Simulation summary

Q: What does r2SCAN+rVV10 give for the GaCu2NiSc4 (11-20) surface (R-3m) (6.8 Å thick)?
A: The surface energy per unit area is 1.60 J m-2.

Q: What does r2SCAN+rVV10 give for the (100) surface of VPd7 (I4/mmm) (3.9 Å film) (remark: doubtful: it includes the strain energy of another functional's geometry)?
A: The surface energy per unit area is 2.04 J m-2.

Q: What does r²SCAN give for Co at the Ge position in CuAl2-type FeGe2 (site fraction 1/16)?
A: The lattice constant a is 5.929 angstrom, the unit-cell edge length c is 4.866 angstrom, the ⟨dNN⟩ (dopant site, 15-fold coordination) is 2.856 angstrom and the per-atom volume change ΔV/V0 is -0.800 %.

Task: estimate the vdW-DF-C09 result for Y at the Ba position in laurionite-type BaHOI (site fraction 1/8).
Answer: net spin magnetisation per cell 0.988 μB